formula, space group, system, method, remark, result
"F-substituted AlN(0001) (9.0 NH2 replaced per nm², top Al initially 75% NH2-capped and 25% NH3-capped)", -, "reaction NH2(surface) + 1/2 F2(g) → F(surface) + 1/2 N2(g) + H2(g), A = 1.00 nm² per surface cell", rev-vdW-DF2//r2SCAN+rVV10, not checked against measurements; the polar slab has an unscreened field, mean ΔE_rxn from zero up to this coverage -3.20 eV
SiCl3OCH(CH2N(CH3)2)(CH3)* → SiCl2OCH(CH2N(CH3)2)(CH3)* + Cl* on the Ni/Si-terminated NiSi(111) surface, -, -, RPBE//rev-vdW-DF2, not checked against measurements, reaction energy with each species adsorbed separately -0.82 eV
H at an interstitial site in amorphous In-Ga-Zn oxide (In:Ga:Zn = 4:2:3 at. ratio), -, "Δμ = 0 relative to ½H2, EF = CBM, sample 2 with 168 atoms", DFT (r2SCAN), "a learned potential made the glass; the activation energy is too high, to judge by measurements", "combined formation (lowest) and long-range migration energy, E_f + Eb, in the +1 charge state -0.03 eV"
Re(0001) with 3.8 F per nm² on its terrace, -, "etch step *ReF5 + *F → ReF6(g) (the Re is an adatom, and takes F from the terrace), 1.05 nm² cell", RPBE//r2SCAN+rVV10, not checked against measurements; the open-shell product is less sure, overall reaction energy to the desorbed products 1.10 eV
Si-substituted HfO2 with the tetragonal P42/nmc structure and an Si cation fraction of 6.25%, -, "fully relaxed Hf30Si2O64 supercell, one special quasi-random structure", HSE06 on r2SCAN+rVV10 geometries, "the same calculation in r2SCAN+rVV10 missed its lab check; the tetragonal cell is distorted, and is tetragonal only on average", energy above the polar orthorhombic phase (Pca2_1) -14.2 meV per formula unit
bixbyite diindium trioxide, "Ia-3, no. 206", "O vacancy, neutral charge state, defect density 1×10²⁰ cm⁻³", r2SCAN + T-matrix and Boltzmann transport, this method missed its lab check; a lower structure may have been missed; this charge state may not be the stable one, κL at 200 K 14.5 W/m·K; κL at 400 K 7.53 W/m·K; κL at 600 K 5.35 W/m·K
CuAu-ordered GaAlAs2, P-4m2, "interstitial N, an ordered alloy", DFT (r2SCAN), -, N–As nearest-neighbour bond length for charge +1 1.80 angstrom; N–Al nearest-neighbour bond length for charge 0 1.83 angstrom; N–Al nearest-neighbour bond length for charge -1 1.79 angstrom
4H-carborundum, -, "oxygen–silicon complex (O(i)–Si(C)), 4H polytype, charge +2, C1 symmetry, local vibrational mode: the 2nd highest of 5, mostly of atoms other than the defect's O and Si, in a phonon gap", PBEsol at r2SCAN's lattice, "its lab check passed, but had no case like this", wave number within the harmonic approximation 693 1/cm
Cl at the Σ7 (321)[-111] STGB of bcc Mo, -, A = 0.93 nm² per solute, DFT (r2SCAN), only its sign was checked against measurements, "Rice-Wang change in cleavage work per impurity atom (negative when embrittling), impurity left in place on cleavage -3.94 eV; Δ(2γ_int), solute left at its as-cleaved site -0.68 J/m^2"
β-Si3N4(0001) slab carrying 6.0 OH and 6.0 NH surface groups per nm², -, "reaction O-H* + HfCp2Me2 → O-Hf(C5H5)2Me* + CH4 (HfCp2Me2 = bis(cyclopentadienyl)dimethylhafnium), slab cell with a surface area of 1.50 nm²", optB88-vdW//r2SCAN+rVV10, not checked against measurements; the slab has a lower form, "ΔEr for forming the adsorbed products from the non-interacting reactants -2.80 eV; energy of the separated products relative to the separated reactants -2.56 eV; byproduct desorption energy, E_des 0.25 eV"
crystalline Si(110) with a nitrided SiO2 overlayer, -, "Si atom (bonded to 3 Si at 2.35 to 2.37 Å; 0.0 Å from the defect's centre; 0.6 Å into the Si from the interface) at a Si dangling bond (backed by three Si, a centre of the Pb family) (charge -1; 0.6 Å into the Si from the interface) in a stack", PBEsol ΔSCF on HSE06 geometries, atoms' shifts narrowly missed their lab check; one small model of the interface; the frozen core made Si's shifts 12% too large in test molecules, "Si 2p XPS chemical shift from the mean binding energy inside the defect-free silicon -1.29 eV; ΔE_init(Si 2p) relative to the mean binding energy inside the defect-free Si -1.33 eV; total minus initial-state Si 2p binding energy shift, both relative to the interior average of the defect-free Si 0.04 eV"
the reaction Rh(Me-amd)(CO)2* + O* → Rh(Me-amd)(CO)* + CO2* on Rh(111), -, "Me-amd: N,N'-dimethylacetamidinate", r2SCAN+rVV10//rev-vdW-DF2, "the same calculation in rev-vdW-DF2 missed its lab check; the saddle is only one stage's, and another may be higher; DFT didn't follow the whole path; the slab's lower magnetic state isn't used", Ea relative to separately adsorbed reactants 1.78 eV
wurtzite beryllium monoxide, "P6_3mc, no. 186", "hydrogen–fluorine complex (H(i)–F(O)), charge state 0", DFT (r2SCAN), such values missed their lab check, "initial-state O 1s BE shift vs. the perfect crystal (avg. of 4 atoms, 2.6 Å from defect center) -0.16 eV; O 1s binding energy shift relative to defect-free bulk in the initial-state approximation (single atom 2.7 Å from the defect centre) 0.24 eV; initial-state O 1s BE shift vs. the perfect crystal (avg. of 2 atoms, 3.0 Å from defect center) 0.02 eV; O 1s binding energy shift relative to defect-free bulk in the initial-state approximation (single atom 3.2 Å from the defect centre) -0.14 eV; O 1s binding energy shift relative to defect-free bulk in the initial-state approximation (single atom 3.5 Å from the defect centre) -0.01 eV"
two-atom system of uncharged H and He in free space, -, "lowest state found, classical two-body scattering using the repulsive portion of V(R), COM collision energy", scalar-relativistic ωB97M-V, not checked against measurements; a point of its curve is missing, cross section for momentum transfer at an energy of 100 eV 0.119 Å²
one added water molecule (whole or as two hydroxyls) in amorphous Ga-Zn oxide (Ga:Zn = 1:2), -, "at a site beside a void where it rests at charge 0 as two hydroxyls, with O bonded to Ga at 1.90 Å, Zn at 2.02 Å, Zn at 2.43 Å, and O bonded to Zn at 1.96 Å, Zn at 1.97 Å, Fermi level at the conduction band minimum, against water vapour", DFT (r2SCAN), "a learned potential made the glass; not checked against measurements, and a related check on crystals missed; without dispersion; one site in one model", defect formation energy E^f[X^q] for q = 0 -0.80 eV
β-gallium sesquioxide, -, "rhenium incorporated on the gallium sublattice, at the 4i position with 6 O nearest neighbours at 2.00 Å on average", r2SCAN with HSE06 band edges, "spin-orbit coupling matters here, and is left out; less sure for a partly filled d or f shell; the host's gap may be too narrow", (+2/+1) double donor level above the valence band 1.81 eV; (+2/+1) double donor level below the conduction band 2.38 eV
reaction NbCp(CO)4* → Nb(cyclo[CCHCHCHCH])(CO)4* + H* on Si-terminated NbSi2(10-12) precovered with 15.6 Nb per nm², -, lateral cell area: 2.05 nm², RPBE//rev-vdW-DF2, "the surface itself rearranges; it may split as it lands; the barrier may be too high, as the path starts above the reactants' lowest state", forward activation barrier from the adsorbed reactant 2.44 eV
Co at the Σ13 (431)[-111] STGB in fcc Cu, -, "solute swapped for a Cu atom 2.4 Å from the plane of the boundary, one per 0.98 nm² of boundary area", DFT (r2SCAN), this method missed its lab check, "ΔE_seg (bulk Cu substitutional reference, negative = exothermic segregation) 0.01 eV"
bare TiN(100) slab, -, "benzoic acid adsorbed, slab cell with a surface area of 1.16 nm²", r2SCAN+rVV10, -, "adsorption-induced dipole moment per cell, positive if its positive end points away from the surface -0.26 e Å; work-function shift on adsorption 0.38 eV; ZPE correction to the adsorption energy -0.04 eV; adsorption entropy ΔS_ads at 250 °C and 1 bar, harmonic approximation -201 J/(mol K)"
cleavage of the Si-N bond in Si(NH2)2F-NHSiH3 (a Si3N4 model cluster) by aqueous F⁻, -, "explicit solvation by 6 further H2O, 1 mol dm⁻³ etchant, by an associative mechanism", ωB97M-V/SMD//B3LYP-D4, this method missed its lab check, electronic energy of the sixth intermediate relative to the separated reactants (adduct) -73.3 kJ/mol; electronic energy of the seventh transition state relative to the separated reactants (H transfer) -43.1 kJ/mol; electronic energy of the seventh intermediate relative to the separated reactants (adduct) -48.2 kJ/mol; electronic energy of the eighth transition state relative to the separated reactants (H transfer) -33.5 kJ/mol; electronic energy of the eighth intermediate relative to the separated reactants (adduct) -44.8 kJ/mol; electronic energy of the ninth transition state relative to the separated reactants (Si-N breaks) -38.7 kJ/mol
amorphous SiO2 with 4.1 OH per nm², -, "reaction O-[C2H6ClSi]* + Ru(EtCp)2 → O-Ru(EtCp)* + [C2H6ClSi]EtCp (Ru(EtCp)2 = bis(ethylcyclopentadienyl)ruthenium) at a full inhibitor layer of dichlorodimethylsilane (bound by SiMe2Cl2 + H* → SiC2H6Cl* + HCl; 2.8 per nm²), less one molecule per cell,, 1.45 nm² cell", rev-vdW-DF2//r2SCAN+rVV10, not checked against measurements; one patch of a glass that a learned potential made; the slab has a lower form, energy of the separated products relative to the separated reactants 3.10 eV
otherwise hydrogen-terminated Si(001) 2x1 surface, -, "reaction SiH3* + H* → SiH2* + H2(g) (elimination from an adsorbed fragment; the group's H leaves with the other site's H, and its Si atom bonds to that site) at neighbouring atoms of two dimers in one row (Ge-SiH3 and Ge-H), lateral cell area of 2.36 nm²", r2SCAN+rVV10, -, "TS distance between the two H atoms that become bonded 0.77 angstrom; R(Si-Ge) in the transition-state geometry, new bond 4.72 angstrom; d(Si–H) at the TS (bond cleaved) 2.50 angstrom; d(Ge–H) at the TS (bond cleaved) 2.53 angstrom; lower bound on the size of the imaginary frequency along the reaction coordinate at the TS 258 1/cm"
wurtzite AlN with Ca on 8.33% of the cation sites and Ge on 8.33% of the cation sites, -, "stress-free, one quasi-random Al40Ca4Ge4N48 cell", hybrid DFT (HSE06), -, "static relative permittivity εr normal to c at constant strain 8.32; εzz (static, z ∥ c) at constant strain 9.81"
(111) intrinsic stacking fault in a random fcc Al0.833Ag0.167 alloy, -, no solute redistribution, RPBE on r2SCAN geometries, the same calculation in r2SCAN missed its lab check, areal fault energy 150 mJ/m²
bare Si(100) p(2×2) surface with tilted dimers, -, "surface Si atom (bonded to 3 Si, and to N of the adsorbate; 0.2 Å below the adsorbate-free surface's top heavy atom) beside intact adsorbed SiH3(NEt2), coverage = 0.85/nm2", r2SCAN ΔSCF on r2SCAN+rVV10 geometries, "its lab check passed, but had no case like this; at best metastable, as a reacted form is lower", "silicon 2p3/2 ionisation energy referred to the adsorbate-free surface's vacuum level after calibration against a single measured line 105.01 eV; Si 2p3/2 chemical shift referenced to the substrate's own Si 2p3/2 line 0.76 eV; Si 2p3/2 XPS shift due to initial-state effects, measured from the substrate's own peak 0.67 eV; final-state component of the Si 2p3/2 CLS (referenced to the substrate line) 0.09 eV"
an extra La atom in fluorosilicate glass (SiOF) with 7% F, -, "charge +1, Fermi level at mid-gap, mean over cells' lowest sites", PBEsol on r2SCAN geometries, not checked against measurements; the glass is a bond-switching model, formation energy with μ_La = E(bulk La) -1.28 eV; solution energy relative to a free La atom -6.02 eV
CH3NC* → CH3* + CN* on the Mo/N-terminated β-Mo2N(001) surface, -, -, RPBE//rev-vdW-DF2, -, forward activation barrier from the adsorbed reactant 1.48 eV
the aqueous equilibrium [Zn(H2O)6]²⁺ + C4H4O4²⁻ ⇌ [Zn(C4H4O4)(H2O)5] + H2O, -, "ligand, in any protonation state: succinate", r2SCAN-D4/SMD//B3LYP-D4 with no outer waters, the same calculation in ωB97M-V/SMD missed its lab check; the method's mean absolute error on like measurements is 8.8 log units, log10 of the stability constant at 25 °C 12.4
an O vacancy with added H near the interface of Al2O3 on Si(001), -, "0.2 Å into the amorphous Al2O3 from interface 1, the upper (001) face of Si against Al2O3", TASK, one site in one model; a metastable level in HSE06; the same calculation in HSE06 missed its lab check, "E(+1/0) − EV, with EV of Si 0.80 eV"
parallel bilayer of H-MoTe2 midway between AbA BcB and AbA CaC stacking, -, "P = 1 GPa along the layer normal, ABC notation starting at the bottom, uppercase for anion sites", HSE06-D3(BJ) on r2SCAN+rVV10 geometries, "not checked against measurements; sensitive to the layer spacing, which this method didn't relax", H − H(AbA BcB) 52.99 meV per unit cell
gas-phase dissociative ionization e⁻ + B(O)Me → BO⁺ + CH3 + 2 e⁻, -, -, PBE0-D3(BJ)//ωB97X-D3(BJ), not checked against measurements, thermochemical threshold at 0 K 18.10 eV
aqueous cleavage of the Si-O bond of SiF3-OAs(OH)2 (a cluster model of arsenic-doped oxide) by F⁻, -, "explicit solvation by 3 further H2O, 1 mol dm⁻³ etchant, by an associative mechanism", ωB97M-V/C-PCM//B3LYP-D4, this method missed its lab check, "ΔG(INT3, adduct) vs. separated reactants at 25 °C -20.7 kJ mol⁻¹; TS4 Gibbs energy ΔG referenced to the separate reactants at 25 °C (Si–O bond rupture) -21.9 kJ mol⁻¹; Gibbs free energy change from the separated reactants to the product complex at 25 °C -37.2 kJ mol⁻¹"